First-principles data

formula, space group, system, theory, remark, result, observed
cubic GaMn2Ti, "Fm-3m, no. 225", -, DFT-r2SCAN, doubtful, elastic Debye temperature 403.1 K, -
Sc6CuTeSe, P-6, -, DFT-r2SCAN, -, volume 20.9 Å³/atom, -
monoclinic Co3MnPt2, "C2/m, no. 12", +1.5% [010] uniaxial strain, PBEsol+DMFT, -, largest lasting moment of a d shell in the paramagnet 3.260 μB; largest instantaneous moment of a d shell 3.506 μB, -
monoclinic GeMg2O6Si, "Cc, no. 9", "uniaxial ε_[001] = +2.4%, ε_⊥ = 0", r²SCAN+rVV10, -, calculated smallest direct gap 4.105 eV, -
monoclinic Pb4Se4TeZn, "Cm, no. 8", fixed Pb4SnSe4Te cell, DFT-PBEsol, -, hole mass (harmonic mean over directions) 0.273 m_e, -
C10H2F4O2Te, P-1, -, r²SCAN+D3(BJ), -, formation energy -0.43 eV/atom, -
monoclinic CSi4Sn3, "Cm, no. 8", under an applied pressure of 1.5 GPa, DFT (LDA), -, calculated band gap 0.00 eV, -
tetragonal MnPb4Se2Te3, "I4mm, no. 107", -, DFT-HSE06, not the ground state, volume 31.0 Å³/atom, -
monoclinic CsS8Y5, "C2/m, no. 12", -, DFT-r2SCAN, -, density 3.601 g/cm³; mean distance to the nearest neighbour 2.756 Å; lattice constant a 20.40 Å; lattice constant b 4.000 Å; lattice constant c 9.721 Å; β of the conventional cell 104.2 °, -
orthorhombic Fe5Pd4Ru, "Cmmm, no. 65", "(100)-plane biaxial strain: -3%, cell clamped out of plane", DFT-PBEsol, -, "density of states within about 0.2 eV of the Fermi level 0.893 states/eV per atom; spin polarisation near the Fermi level -8.06 %; largest spin moment on one atom 2.772 μB; mean in-plane stress, positive in tension -16.13 GPa", -
tetragonal In3N7Sc4, "I4/mmm, no. 139", under an applied pressure of 6 GPa, DFT-HSE06, -, calculated smallest direct gap 1.643 eV; median energy of the optical transitions 6.537 eV, -
C16H4Br4N4, P-1, +3.6% biaxial strain in the (100) plane, HSEsol, -, mean electron effective mass 3.31 m_e, -
TaRh5, Cmmm, -, DFT-PBEsol, -, lowest optical phonon at the zone centre (negative if imaginary) 134.4 cm⁻¹, -
rhombohedral Hf2MgPt4Zn, "R-3m, no. 166", +2.4% [0001] uniaxial strain, r²SCAN+SOC, -, "density of states within about 0.2 eV of the Fermi level 0.463 states/eV per atom; energy relative to the unstrained cell 3.874 meV/atom; uniaxial stress, positive in tension 2.762 GPa", -
Pt3Se4, C2/m, -, MACE-MPA-0 (machine-learned potential), without LO-TO splitting, highest zone-center phonon frequency 181 cm-1, -
monoclinic AlGa2N4Sc, "Pm, no. 6", "+6.75% shear, axes [100] and [010]", DFT-PBEsol, -, mean electron effective mass 0.28 m_e, -
tetragonal Co9Ga2Zn, "P4/mmm, no. 123", "(001)-plane biaxial strain: -4.5%, cell clamped out of plane", DFT-PBEsol, -, "density of states within about 0.4 eV of the Fermi level 1.438 states/eV per atom; spin polarisation near the Fermi level -57.93 %; largest spin moment on one atom 1.424 μB; mean in-plane stress, positive in tension -24.98 GPa", -
tetragonal InSc3Zn2, "P4/mmm, no. 123", -, DFT (LDA), -, volume 18.3 Å³/atom, -
orthorhombic Co3FeNi2, "Amm2, no. 38", -, PBEsol+DMFT, -, calculated band gap 0.00 eV, -
FePt4Ni4, I4/mmm, -, DFT-PBEsol, -, density of states within about 0.2 eV of the Fermi level 0.960 states/eV per atom; spin polarisation near the Fermi level -26.56 %; largest spin moment on one atom 2.964 μB, -
monoclinic C8H18N4O6, "P21/c, no. 14", under an applied pressure of 0.5 GPa, r²SCAN+D3(BJ), -, longest distance from H to its first shell of neighbours 1.093 Å; change in volume -3.132 %, -
antiperovskite Ba3SnO, Pm-3m, +3.6% biaxial strain in the (110) plane, DFT-r2SCAN, -, density 5.268 g/cm³; mean distance to the nearest neighbour 2.982 Å; shortest distance from Sn to its first shell of neighbours 3.799 Å; longest distance from Sn to its first shell of neighbours 4.005 Å; strain normal to the (110) plane -1.734 %, -
rhombohedral CaZrO3 (calcium zirconium oxide), "R-3c, no. 167", fixed SrZrO3 cell, HSE06+BSE, -, refractive index at 589 nm with excitons 2.176, "unstrained CaZrO3 (orthorhombic perovskite, Pnma): refractive index = 2.06 (at 589 nm, greatest principal value)"
rhombohedral C2Cr2N3Si3, "R3m, no. 160", under an applied pressure of 16 GPa, r²SCAN+rVV10, -, density of states within about 0.2 eV of the Fermi level 0.151 states/eV per atom; spin polarisation near the Fermi level -82.20 %; largest spin moment on one atom 2.633 μB, -